boron in place of an nickel atom in amorphous Ni₅₅W₄₅, sample mean, one value per site by PBEsol on r2SCAN geometries (remark: not checked against measurements; a learned potential made the glass; only 2 sites gave a value; sites were chosen for an easy hop of the host's atom) → migration barrier into a neighboring Ni vacancy 0.73 eV